Computed values

* In5Al3Sb8 in #8: MACE-MPA-0 (machine-learned potential) shear modulus (Hill average) 19.32 GPa, Young's modulus (Hill average) 50.56 GPa, Poisson's ratio (Hill average) 0.308, Vickers hardness (empirical estimate) 2.918 GPa, longitudinal speed of sound in a polycrystal 3.721 km/s, transverse speed of sound in a polycrystal 1.959 km/s
* Y2ZrInO in #123: MACE-MPA-0 (machine-learned potential) shear modulus (Hill average) 47.97 GPa, Young's modulus (Hill average) 120.8 GPa, elastic constant C11 139.3 GPa, elastic constant C12 37.23 GPa, elastic constant C13 62.59 GPa, elastic constant C33 154.4 GPa
* Ag2O3 in #43: r2SCAN shear modulus (Hill average) 38.76 GPa, Young's modulus (Hill average) 102.5 GPa, Poisson's ratio (Hill average) 0.322, longitudinal speed of sound in a polycrystal 4.589 km/s, transverse speed of sound in a polycrystal 2.351 km/s
* NbWTiO9 in #156: PET-OMat-S (machine-learned potential) shear modulus (Hill average) 64.30 GPa, Young's modulus (Hill average) 168.6 GPa, elastic constant C11 231.8 GPa, elastic constant C12 88.86 GPa, elastic constant C13 126.9 GPa, elastic constant C33 190.9 GPa